First-principles data

According to r²SCAN+rVV10, the (100) surface of SiSn (Pmna) (4.2 Å film, hydrogen-capped) has a surface energy relative to the bulk and H2 molecules of 0.323 J/m².

At the r²SCAN level, a (10-11)-oriented 4H-germanium surface (P6_3/mmc) (4.2 Å slab, dangling bonds saturated with H) shows a surface energy relative to the bulk and H2 molecules of 0.409 J/m².

At the HSE06 level, a (100)-oriented GeSiSn2 surface (Ama2) (8.5 Å slab, dangling bonds saturated with H) (remark: doubtful: it includes the strain energy of another functional's geometry) shows a surface energy relative to the bulk and H2 molecules of 0.156 J/m².

According to MS1, a (100)-oriented Ge4SiSn surface (I-4m2) (4.1 Å slab, dangling bonds saturated with H) (remark: doubtful: it includes the strain energy of another functional's geometry) has a surface energy relative to the bulk and H2 molecules of 0.158 J/m².